Simulation summary

compound	case	theory	remark	result
amorphous oxide of In and Zn in the atomic ratio 1:5	Zn atom (bonded to 4 O; 2.94 Å from the defect) at interstitial H (charge +1; as a hydroxyl; nearest metals Zn at 2.3 Å, Zn at 2.4 Å, Zn at 2.6 Å, Zn at 2.7 Å and Zn at 2.8 Å)	r2SCAN meta-GGA	such values missed their lab check; a learned potential made the glass; includes a lasting rearrangement of the glass	⁶⁷Zn quadrupolar coupling constant C_Q 29.9 MHz; EFG asymmetry parameter η 0.57
amorphous Ga-Zn oxide (Ga:Zn = 2:1)	Zn atom (bonded to 4 O at 1.92 to 1.96 Å), defect-free, quenched sample 7	HSE06 on r2SCAN geometries	such values missed their lab check; a learned potential made the glass	⁶⁷Zn quadrupolar coupling constant C_Q 24.9 MHz
amorphous oxide of In and Zn in the atomic ratio 2:1	Zn atom (bonded to 5 O at 2.02 to 2.10 Å), melt-quench model no. 3, without defects	HSE06 on r2SCAN geometries	such values missed their lab check; a learned potential made the glass	⁶⁷Zn quadrupolar coupling constant C_Q 20.8 MHz
amorphous In-Ga-Zn oxide (In:Ga:Zn = 2:1:2)	Zn atom (bonded to 4 O at 1.98 to 2.10 Å), defect-free, quenched sample 6	HSE06 on r2SCAN geometries	such values missed their lab check; a learned potential made the glass	⁶⁷Zn quadrupolar coupling constant C_Q 7.2 MHz
In-Ga-Zn oxide (amorphous, 2:3:1 metal atomic ratio)	Zn atom (bonded to 5 O at 1.95 to 2.42 Å), melt-quench model no. 7, without defects	r2SCAN meta-GGA	such values missed their lab check; a learned potential made the glass	⁶⁷Zn quadrupolar coupling constant C_Q -20.7 MHz; EFG asymmetry parameter η 0.32
In-Ga-Zn oxide (amorphous, 2:1:3 metal atomic ratio)	Zn atom (bonded to 4 O; to 5 O without the defect; 3.41 Å from the defect) at interstitial H (charge -1; as H on metal; nearest metals Zn at 1.5 Å, Zn at 1.8 Å, Zn at 1.9 Å, Zn at 2.9 Å and Zn at 3.4 Å)	r2SCAN meta-GGA	such values missed their lab check; a learned potential made the glass; usually not the lowest form at this charge; includes a lasting rearrangement of the glass; the sign means little, as η is near 1	⁶⁷Zn quadrupolar coupling constant C_Q 30.2 MHz; EFG asymmetry parameter η 1
amorphous oxide of Ga and Zn in the atomic ratio 1:2	Zn atom (with a share of the trapped electrons; neighbours O at 1.93, 2.04 and 2.05 Å; nearest metal Zn at 2.48 Å; 4.13 Å from the defect) at interstitial H (charge -1; as a hydroxyl; nearest metals Zn at 2.3 Å, Zn at 2.4 Å, Zn at 2.6 Å, Zn at 2.7 Å and Ga at 3.0 Å)	HSE06 on r2SCAN geometries	such values missed their lab check; a learned potential made the glass; metals trap two of the electrons, and in HSE06 such forms are almost never as stable as charge +1; includes a lasting rearrangement of the glass	⁶⁷Zn quadrupolar coupling constant C_Q -17.9 MHz; EFG asymmetry parameter η 0.49
amorphous oxide of In and Zn in the atomic ratio 1:2	Zn atom (bonded to 4 O; 3.79 Å from the defect) at interstitial H (charge -1; as H on metal; nearest metals Zn at 1.8 Å, In at 2.0 Å, Zn at 2.8 Å, Zn at 3.0 Å and In at 3.0 Å)	LAK on r2SCAN geometries	such values missed their lab check; a learned potential made the glass; usually not the lowest form at this charge	⁶⁷Zn quadrupolar coupling constant C_Q -12.9 MHz
In-Ga-Zn oxide (amorphous, 1:3:6 metal atomic ratio)	Zn atom (bonded to 4 O; 2.86 Å from the defect) at an O vacancy (charge +2; the missing O was bonded to 1 Ga and 2 Zn; nearest metals Zn at 2.3 Å, Zn at 2.4 Å, Zn at 2.9 Å, Ga at 3.0 Å and Ga at 3.1 Å)	r2SCAN meta-GGA	such values missed their lab check; a learned potential made the glass; includes a lasting rearrangement of the glass	⁶⁷Zn quadrupolar coupling constant C_Q 30.1 MHz; EFG asymmetry parameter η 0.28
amorphous oxide of Ga and Zn in the atomic ratio 1:5	Zn atom (bonded to 4 O at 1.96 to 2.12 Å) (the lower in coupling of 2 such), melt-quench model no. 4, without defects	r2SCAN meta-GGA	such values missed their lab check; a learned potential made the glass	⁶⁷Zn quadrupolar coupling constant C_Q 21.9 MHz; EFG asymmetry parameter η 0.85
In-Ga-Zn oxide (amorphous, 5:1:6 metal atomic ratio)	Zn atom (bonded to 4 O; 3.69 Å from the defect) at an O vacancy with one H 2.6 Å away (charge -1; as H on metal; the missing O was bonded to 2 In and 2 Zn; the metals nearest to the vacant site are In at 1.6 Å, In at 1.9 Å, Zn at 2.6 Å, Zn at 2.7 Å and Zn at 2.9 Å)	LAK on r2SCAN geometries	such values missed their lab check; a learned potential made the glass; it may ionize in a larger cell; metals trap two of the electrons, and in HSE06 such forms are almost never as stable as charge +1; the sign means little, as η is near 1	⁶⁷Zn quadrupolar coupling constant C_Q 16.0 MHz
amorphous oxide of Ga and Zn in the atomic ratio 1:1	Zn atom (bonded to 4 O; 3.40 Å from the defect) at an O vacancy (charge +2; the missing O was bonded to 2 Ga and 1 Zn; nearest metals Ga at 1.9 Å, Zn at 2.0 Å, Ga at 2.7 Å, Ga at 3.3 Å and Zn at 3.4 Å)	HSE06 on r2SCAN geometries	such values missed their lab check; a learned potential made the glass	⁶⁷Zn quadrupolar coupling constant C_Q -23.7 MHz
In-Ga-Zn oxide (amorphous, 1:1:2 metal atomic ratio)	Zn atom (bonded to 3 O and 1 H; to 4 O without the defect; 1.68 Å from the defect) at an O vacancy holding two H (charge 0; as two H on metals; the missing O was bonded to 1 In, 1 Ga and 2 Zn; nearest metals In at 2.1 Å, Zn at 2.1 Å, Zn at 2.1 Å, Ga at 2.5 Å and Zn at 3.4 Å)	r2SCAN meta-GGA	such values missed their lab check; a learned potential made the glass	⁶⁷Zn quadrupolar coupling constant C_Q 8.4 MHz; EFG asymmetry parameter η 0.89
amorphous In-Ga-Zn oxide (In:Ga:Zn = 1:1:4)	Zn atom (bonded to 4 O; 3.68 Å from the defect) at interstitial H (charge -1; as H on metal; nearest metals Zn at 1.6 Å, Zn at 1.8 Å, Zn at 2.7 Å, Zn at 3.0 Å and Ga at 3.1 Å)	LAK on r2SCAN geometries	such values missed their lab check; a learned potential made the glass; usually not the lowest form at this charge; the sign means little, as η is near 1	⁶⁷Zn quadrupolar coupling constant C_Q 18.9 MHz
amorphous oxide of In and Zn in the atomic ratio 1:1	Zn atom (neighbours O at 1.98, 1.99 and 2.01 Å; H at 1.61 Å; nearest metal Zn at 2.92 Å; 1.61 Å from the defect) at interstitial H (charge -1; as H on metal; nearest metals Zn at 1.6 Å, In at 2.0 Å, In at 2.7 Å, Zn at 2.7 Å and Zn at 2.8 Å)	r2SCAN meta-GGA	such values missed their lab check; a learned potential made the glass; usually not the lowest form at this charge; includes a lasting rearrangement of the glass	⁶⁷Zn quadrupolar coupling constant C_Q -13.1 MHz; EFG asymmetry parameter η 0.69
amorphous In-Zn oxide (In:Zn = 1:3)	Zn atom (bonded to 4 O; 4.00 Å from the defect) at an O vacancy (charge 0; the missing O was bonded to 2 In and 1 Zn; nearest metals In at 2.0 Å, In at 2.1 Å, Zn at 2.6 Å, Zn at 2.8 Å and Zn at 3.4 Å)	HSE06 on r2SCAN geometries	such values missed their lab check; a learned potential made the glass; it may ionize in a larger cell	⁶⁷Zn quadrupolar coupling constant C_Q 16.5 MHz